Pb2MnO3 (P-3m1) was studied in PBEsol+SOC, where its largest spin moment on one atom equals 3.687 μB and its largest orbital moment on one atom, in size equals 0.010 μB. Mo8Pd (I4/mmm) was studied in PBEsol, where its elastic constant C33 equals 420.0 GPa, its elastic constant C44 equals 85.14 GPa, its Poisson's ratio (Hill average) equals 0.360, its longitudinal speed of sound in a polycrystal equals 5.932 km/s, its transverse speed of sound in a polycrystal equals 2.773 km/s and its elastic Debye temperature equals 374.1 K.